Within PBEsol on r2SCAN+rVV10 geometries, a shorted capacitor of polar (Pca21) Hf0.5Zr0.5O2 (001) between N-ended TiN(111) electrodes (8 cation planes thick, ordered alloy, rock-salt TiN strained to fit the film, abrupt single-domain model, polarization counted from cubic fluorite, with 1 O added for each outermost cation at its top interface, polarized away from the top interface) (remark: not checked against measurements; an electrode reconstructed; sensitive to spin; an electrode reconstructed in the reference capacitor) is found to have a ΔΦ_Bn (top interface, vs. stoichiometric interface) of 0.96 eV.
Within TASK on r2SCAN+rVV10 geometries, a short-circuited Ir(111)/Hf₀.₅Zr₀.₅O₂(111)/Ir(111) capacitor with the film in the ferroelectric Pca2_1 phase (6 cation planes thick, ordered alloy, fcc Ir strained to fit the film, abrupt single-domain model, polarization counted from cubic fluorite, with 1/2 H added for each outermost cation at its top interface, polarized away from the top interface) (remark: not checked against measurements) is found to have a ΔΦ_Bn (top interface, vs. stoichiometric interface) of 0.10 eV.
a wurtzite-phase AlN (0001) layer between two grounded Ti-terminated TiN (111) contacts (8 cation planes thick, rock-salt TiN strained to fit the film, abrupt single-domain model, with 1/3 N removed for each outermost cation at its top interface, polarized toward the top interface) was studied in TASK on r2SCAN+rVV10 geometries (remark: not checked against measurements; sensitive to spin; sensitive to spin in the reference capacitor), where its ΔΦ_Bn (top interface, vs. stoichiometric interface) equals -0.64 eV.
Within PBEsol on r2SCAN+rVV10 geometries, an MFM capacitor at V = 0 (film: Pca21 Hf₀.₅Zr₀.₅O₂ (001), both electrodes: W (110)) (8 cation planes thick, ordered alloy, bcc W strained to fit the film, single domain, polarization counted from cubic fluorite, with Sn in place of all the outermost cations at its top interface, polarized toward the top interface) (remark: not checked against measurements; an interface reacted) is found to have a ΔΦ_Bn (top interface, vs. stoichiometric interface) of 0.43 eV.
Within r2SCAN+rVV10, an MFM capacitor at V = 0 (film: Pca21 Hf₀.₅Zr₀.₅O₂ (111), both electrodes: Ru (0001)) (6 cation planes thick, ordered alloy, hcp Ru strained to fit the film, abrupt single-domain model, polarization counted from cubic fluorite, with Zr in place of all the outermost cations at its top interface, polarized away from the top interface) (remark: not checked against measurements) is found to have a ΔΦ_Bn (top interface, vs. stoichiometric interface) of 0.01 eV.
Within LDA on r2SCAN+rVV10 geometries, an MFM capacitor at V = 0 (film: Pca21 ZrO₂ (111), both electrodes: Ru (0001)) (6 cation planes thick, hcp Ru strained to fit the film, abrupt single-domain model, polarization counted from cubic fluorite, with 1 O added for each outermost cation at its top interface, polarized away from the top interface) (remark: not checked against measurements) is found to have a ΔΦ_Bn (top interface, vs. stoichiometric interface) of 0.73 eV.
Within LDA on r2SCAN+rVV10 geometries, a short-circuited Rh(111)/Hf₀.₅Zr₀.₅O₂(111)/Rh(111) capacitor with the film in the ferroelectric Pca2_1 phase (6 cation planes thick, ordered alloy, fcc Rh strained to fit the film, abrupt single-domain model, polarization counted from cubic fluorite, with 1/2 O added for each outermost cation at its top interface, polarized away from the top interface) (remark: not checked against measurements) is found to have a ΔΦ_Bn (top interface, vs. stoichiometric interface) of 0.51 eV.
Within TASK on r2SCAN+rVV10 geometries, an MFM capacitor at V = 0 (film: Pca21 ZrO₂ (001), both electrodes: W (110)) (8 cation planes thick, bcc W strained to fit the film, abrupt single-domain model, polarization counted from cubic fluorite, with 1/2 O removed and 1/2 N added for each outermost cation at its top interface, polarized toward the top interface) (remark: not checked against measurements) is found to have a ΔΦ_Bn (top interface, vs. stoichiometric interface) of -0.63 eV.